First-principles data

monoclinic AgCuRb4P2 (space group C2/m), 1/1 SL
functional: DFT-PBEsol
mean electron mass: 0.44 m_e

chalcopyrite-type zinc tin diphosphide
functional: DFT-PBEsol
mean electron mass: 0.07 m_e

Ba2Zn (space group I4/mmm)
functional: DFT-r2SCAN
energy of formation: -0.15 eV/atom

tetragonal PtNiCo6 (space group P4/mmm), 2/2 SL
functional: DFT-PBEsol
volume: 11.1 Å³/atom

rhombohedral GaAlAg2O4 (space group R-3m), 2/2 SL
functional: DFT-r2SCAN
volume: 11.5 Å³/atom

monoclinic Mo5Nb (space group C2/m)
functional: DFT-PBEsol
density of states within about 0.4 eV of the Fermi level: 0.555 states/eV per atom
shear modulus (Hill average): 118.5 GPa
Young's modulus (Hill average): 309.3 GPa
highest zone-centre vibration of the computed cell: 270.8 cm⁻¹
Poisson's ratio (Hill average): 0.305
longitudinal speed of sound in a polycrystal: 6.455 km/s

trigonal Au2Ce2SiGe (space group P3m1), 1/1 SL
functional: TM
net moment: 0.34 μB/atom

trigonal Ir4NiCoSi4 (space group P-3m1), 2/2 SL
functional: DFT-r2SCAN
energy of formation: -0.59 eV/atom

tetragonal Cd2SiGeN4 (space group I-4), 1/1 SL
functional: DFT-PBEsol
mean electron mass: 0.21 m_e

orthorhombic IrGe (space group Pnma)
functional: DFT-PBEsol
remark: doubtful
refractive index at 589 nm: 3.395

rock-salt HfN (space group Fm-3m)
functional: DFT-HSE06
remark: doubtful: it includes the strain energy of another functional's geometry
energy of formation: -1.76 eV/atom
experiment: formation enthalpy = -369.2 kJ/mol (298.15 K)

Ni8N (space group Fm-3m)
functional: DFT-PBEsol
density of states within about 0.4 eV of the Fermi level: 1.503 states/eV per atom
spin polarisation near the Fermi level: -32.29 %
largest spin moment on one atom: 0.622 μB

orthorhombic Ti6GeSb (space group Amm2), 1/1 SL
functional: DFT-r2SCAN
energy of formation: -0.41 eV/atom

monoclinic NiCoMn2Si2 (space group P2_1/c), 2/2 SL
functional: DFT-HSE06
net moment: 1.23 μB/atom

orthorhombic SnInAg6 (space group Cmmm), 1/1 SL
functional: DFT-r2SCAN
energy of formation: 0.00 eV/atom

tetragonal ordered Sr0.5Ca0.5F2 (space group P4/nmm), 2/2 SL
functional: DFT-PBEsol
volume: 14.6 Å³/atom